DFT results

TiTaCN (R3m); vdW-DF-cx; density of states within about 0.4 eV of the Fermi level 0.330 states/eV per atom
IrCoCuSi (F-43m), neutral V_Ir, 32-atom cell; HSE06 hybrid DFT; density of states within about 0.4 eV of the Fermi level 0.317 states/eV per atom
Sr3HfFe2O9 (P-3m1); DFT (PBEsol) (remark: doubtful: the moment doesn't fit the electron count, so bands are partly filled on this k-mesh); density of states within about 0.4 eV of the Fermi level 0.303 states/eV per atom; spin polarisation near the Fermi level -22.06 %; largest spin moment on one atom 2.335 μB
NbWIrO9 (P3), neutral H interstitial, 36-atom cell; HSE03; density of states within about 0.4 eV of the Fermi level 0.270 states/eV per atom
Ti3ZnN2 (P63/mmc), neutral V_N, 48-atom cell; r2SCAN meta-GGA; density of states within about 0.4 eV of the Fermi level 0.526 states/eV per atom
B2 cobalt monosilicide; DFT-LDA; density of states within about 0.4 eV of the Fermi level 0.829 states/eV per atom; spin polarisation near the Fermi level -11.32 %; largest spin moment on one atom 0.223 μB
Ta2Pd (Fmmm), neutral Ta_Pd, 27-atom cell; r2SCAN meta-GGA; density of states within about 0.4 eV of the Fermi level 0.793 states/eV per atom
Mg2ScCu (P4mm), Zn_Mg (4-fold site), 12.5% Zn; DFT (PBEsol); density of states within about 0.4 eV of the Fermi level 0.653 states/eV per atom
4H-metallic silver (P63/mmc), Mg_Ag (site 1 of 2), 1 in 48; r2SCAN+SOC; density of states within about 0.4 eV of the Fermi level 0.254 states/eV per atom
Sc2HfIr2 (P-3m1), neutral B_i, 45-atom cell; rev-vdW-DF2; density of states within about 0.4 eV of the Fermi level 0.594 states/eV per atom
TaMo3S6Se2 (P-6m2), neutral V_Se, 48-atom cell; r2SCAN meta-GGA; density of states within about 0.4 eV of the Fermi level 0.177 states/eV per atom
Pd3Te2 (R32), neutral V_Pd, 35-atom cell; r2SCAN meta-GGA; density of states within about 0.4 eV of the Fermi level 0.399 states/eV per atom
Ru3Ir2Co (P-3m1); HSE06 hybrid DFT; density of states within about 0.4 eV of the Fermi level 0.656 states/eV per atom; spin polarisation near the Fermi level 5.07 %; largest spin moment on one atom 2.204 μB
Ba2MgPd4Sb3 (P-4m2), neutral B_i, 30-atom cell; DFT (PBEsol); density of states within about 0.4 eV of the Fermi level 0.413 states/eV per atom
YCu2Ga2 (I4/mmm); DFT (PBEsol); density of states within about 0.4 eV of the Fermi level 0.482 states/eV per atom
ScIrGa (Pnma); rMS-RPBEl; density of states within about 0.4 eV of the Fermi level 0.522 states/eV per atom
Fe13In3 (Amm2); r2SCAN meta-GGA; density of states within about 0.4 eV of the Fermi level 0.552 states/eV per atom; spin polarisation near the Fermi level -45.24 %; largest spin moment on one atom 2.843 μB
ScZr4N (P-1); r2SCAN meta-GGA; density of states within about 0.4 eV of the Fermi level 0.887 states/eV per atom
Cu4SnSiTe6 (Cm); N12; density of states within about 0.4 eV of the Fermi level 0.191 states/eV per atom
Ca5Ga3 (Fmmm), Na_Ca (4-fold site), 1 in 20; HSE06 hybrid DFT; density of states within about 0.4 eV of the Fermi level 0.541 states/eV per atom
Sr3Ir2Ga4 (C2/m), La substituting for Sr (15-fold site), 1 in 12; DFT (PBEsol); density of states within about 0.4 eV of the Fermi level 0.587 states/eV per atom
beta-wolfram, Ta_W (12-fold site), 1 in 32; vdW-DF3-opt2; density of states within about 0.4 eV of the Fermi level 0.445 states/eV per atom
ZrTaCo4 (F-43m); DFT (PBEsol) (remark: doubtful: the average over energy may be far from the value at the Fermi level itself, and can even change the other way); density of states within about 0.4 eV of the Fermi level 1.334 states/eV per atom
CrPd6In (Pmmm), Ga_In, 1 in 4; HSE06 hybrid DFT; density of states within about 0.4 eV of the Fermi level 0.556 states/eV per atom; net spin moment of the cell 0.000 μB; largest spin moment on one atom 3.598 μB
Li2PdSb (F-43m), neutral V_Pd, 32-atom cell; DFT (PBEsol); density of states within about 0.4 eV of the Fermi level 0.321 states/eV per atom
WSi2C3 (P3m1); HSE06 hybrid DFT; density of states within about 0.4 eV of the Fermi level 0.210 states/eV per atom
Pt (Fm-3m), Nb substituting for Pt, 3.7% Nb; HSE06 hybrid DFT; density of states within about 0.4 eV of the Fermi level 1.039 states/eV per atom
Ta3Nb5As3P5 (P1), Ge_P (next to 6 Nb), 1 in 10; r2SCAN meta-GGA; density of states within about 0.4 eV of the Fermi level 0.284 states/eV per atom
Mg9Si5 (P63/m), Co substituting for Mg (4-fold site), 1 in 18; HSE12; density of states within about 0.4 eV of the Fermi level 0.165 states/eV per atom
Hf5Ge3 (P63/mcm), W_Ge, 1 in 12; HSE06 hybrid DFT; density of states within about 0.4 eV of the Fermi level 0.415 states/eV per atom
Mg2Sc2Ir4B (I4/mmm), C substituting for B, 1 in 4; HSE06 hybrid DFT; density of states within about 0.4 eV of the Fermi level 0.207 states/eV per atom
Ba2Au3Sn4Bi (P-4m2), neutral V_Ba, 30-atom cell; HISS; density of states within about 0.4 eV of the Fermi level 0.322 states/eV per atom